First-principles data

DFT (PBEsol) gives MnP-type GeNi(100) (thickness t = 10.6 Å) a work function of 4.7 eV.
PBE+D3(BJ) gives a two-dimensional structure of 3R-NbS2 (1-layer slab) a work function of 6.0 eV.